DFT results

Task: estimate the RPBE result for a Ta monomer on Fe(100).
Answer: shortest distance to an Fe atom at the most stable adsorption site 2.43 angstrom, had at the global-minimum site (zero at the clean surface's outermost atom) 1.41 angstrom, atoms-in-molecules (AIM) charge at the lowest-energy site 0.33 e and magnitude of the Hirshfeld atomic spin population N↑ − N↓ of the adatom at the minimum-energy site 1.22 Bohr magnetons